First-principles data

When SrCaHf2N4 (P4mm) (-0.8% biaxial strain in the (001) plane) is calculated with PET-OMAD-S (machine-learned potential), the energy relative to the unstrained structure is 1.262 meV per atom and the mean in-plane stress σ∥ (positive = tensile) is -1.601 GPa. We ran PET-MAD-S 1.6 (machine-learned potential) on Zr3GeO8 (I-42m) (+2% (110) biaxial strain, out-of-plane dimension fixed) and found that its energy relative to the unstrained structure is 12.71 meV per atom and its mean in-plane stress σ∥ (positive = tensile) is 8.641 GPa. When CdSnGeZnO4 (Pm) (+3% shear, axes [010] and [001]) is calculated with optB86b-vdW, the energy relative to the unstrained structure is 1.064 meV per atom and the shear component of the stress tensor is 0.772 GPa. We ran Stillinger-Weber (force field) on CdZn3Se4 (P-4m2) (+1.5% (110) biaxial strain, out-of-plane dimension fixed) and found that its energy relative to the unstrained structure is 4.609 meV per atom and its mean in-plane stress σ∥ (positive = tensile) is 2.031 GPa. We ran LDA on AgHg2GaS4 (I-42m) ((001) in-plane biaxial strain of +1%) and found that its energy relative to the unstrained structure is 0.772 meV per atom and its mean in-plane stress σ∥ (positive = tensile) is 0.544 GPa. We ran PBEsol on Sc3InN4 (Pmmm) (-1.2% biaxial strain in the (010) plane) and found that its energy relative to the unstrained structure is 4.515 meV per atom and its mean in-plane stress σ∥ (positive = tensile) is -5.299 GPa. We ran MACE-MPA-0+D3(BJ) (machine-learned potential) on C2BiO3 (C2/m) (-0.8% biaxial strain in the (100) plane) and found that its energy relative to the unstrained structure is 0.760 meV per atom and its mean in-plane stress σ∥ (positive = tensile) is -1.069 GPa. When Cs3Bi2Br9 (P-3m1) (-3% biaxial strain in the (0001) plane) is calculated with PET-OMat-S (machine-learned potential), the energy relative to the unstrained structure is 4.113 meV per atom and the mean in-plane stress σ∥ (positive = tensile) is -0.561 GPa. When Cs2YbCl4 (I4/mmm) ((001) in-plane biaxial strain of +0.75%) is calculated with SevenNet-0+D3(BJ) (machine-learned potential), the energy relative to the unstrained structure is 0.573 meV per atom and the mean in-plane stress σ∥ (positive = tensile) is 0.347 GPa. When alpha-Bi2SeO5 (Aem2) (+1.5% biaxial strain in the (001) plane) is calculated with r2SCAN+D3(BJ), the energy relative to the unstrained structure is 1.828 meV per atom and the mean in-plane stress σ∥ (positive = tensile) is 1.199 GPa. We ran r2SCAN on titanium diselenide (TiSe2) (Pbcn) ((001) in-plane biaxial strain of -0.8%) and found that its energy relative to the unstrained structure is 1.096 meV per atom and its mean in-plane stress σ∥ (positive = tensile) is -0.989 GPa. We ran PBEsol on Ge3Se4O2 (P1) ((010) in-plane biaxial strain of +2.4%) and found that its energy relative to the unstrained structure is 5.241 meV per atom and its mean in-plane stress σ∥ (positive = tensile) is 1.507 GPa. When silver aluminum telluride (AgAlTe2) (I-42d) ((110) in-plane biaxial strain of -1.6%) is calculated with AM05, the energy relative to the unstrained structure is 3.870 meV per atom and the mean in-plane stress σ∥ (positive = tensile) is -1.274 GPa. We ran MS0 on RbSiH2 (C2) (+1% biaxial strain in the (100) plane) and found that its energy relative to the unstrained structure is 0.240 meV per atom and its mean in-plane stress σ∥ (positive = tensile) is 0.197 GPa. We ran r2SCAN+D4 on PNO (I212121) (+0.8% uniaxial strain along [100]) and found that its energy relative to the unstrained structure is 0.250 meV per atom and its uniaxial stress (tension positive) is 0.818 GPa. We ran r2SCAN on CdZn2S2Se (C222) (+1.5% (001) biaxial strain, out-of-plane dimension fixed) and found that its energy relative to the unstrained structure is 4.445 meV per atom and its mean in-plane stress σ∥ (positive = tensile) is 2.272 GPa. We ran non-SCC DFTB (tight binding) on stishovite (silica) (P42/mnm) (-3% axial strain along [100] at fixed cross-section) and found that its energy relative to the unstrained structure is 11.64 meV per atom and its uniaxial stress (tension positive) is -16.56 GPa. When CdZn3SeTe3 (Amm2) (+1% (010) biaxial strain, out-of-plane dimension fixed) is calculated with Stillinger-Weber (force field), the energy relative to the unstrained structure is 2.119 meV per atom and the mean in-plane stress σ∥ (positive = tensile) is 1.190 GPa. We ran r2SCAN on rubidium hydrosulfide (RbHS) (Cmcm) ((001) in-plane biaxial strain of -1%) and found that its energy relative to the unstrained structure is 0.371 meV per atom and its mean in-plane stress σ∥ (positive = tensile) is -0.231 GPa. We ran r2SCAN on ferroelectric orthorhombic hafnia (+1% strain applied along the [100] axis) and found that its energy relative to the unstrained structure is 1.103 meV per atom and its uniaxial stress (tension positive) is 3.138 GPa. We ran MACE-MPA-0+D3(BJ) (machine-learned potential) on Cu3AgCl4 (I-42m) (+1.6% biaxial strain in the (001) plane, other dimensions held) and found that its energy relative to the unstrained structure is 2.998 meV per atom and its mean in-plane stress σ∥ (positive = tensile) is 1.401 GPa. When VTiSiC3 (P3m1) (+3.6% shear, axes [11-20] and [1-100]) is calculated with PET-OMAD-S (machine-learned potential), the energy relative to the unstrained structure is 4.394 meV per atom and the shear component of the stress tensor is 3.442 GPa. When Au3Cu (Pm-3m) (+2% biaxial strain in the (110) plane) is calculated with LDA, the energy relative to the unstrained structure is 7.372 meV per atom and the mean in-plane stress σ∥ (positive = tensile) is 4.380 GPa. When InGaPAs (Pmm2) (-3.6% strain applied along the [001] axis) is calculated with PET-OMat-S+D3(BJ) (machine-learned potential), the energy relative to the unstrained structure is 5.778 meV per atom and the uniaxial stress (tension positive) is -2.041 GPa.